Computed values

Compound	Case	Theory	Remark	Shortest Ga-O bond distance [angstrom]	Maximum Ga–O bond length [angstrom]	Ga(surface)-S(adsorbate) bond distance [angstrom]
bare a-InGaZnO4 surface	surface Ga atom (bonded to 4 O, and to S of the adsorbate; 1.7 Å below the adsorbate-free surface's top heavy atom) beside intact adsorbed EtSH, coverage 0.86 per nm²	r2SCAN+rVV10	one small patch, and a learned potential made the glass; at best metastable, as a reacted form is lower	1.84	2.07	2.56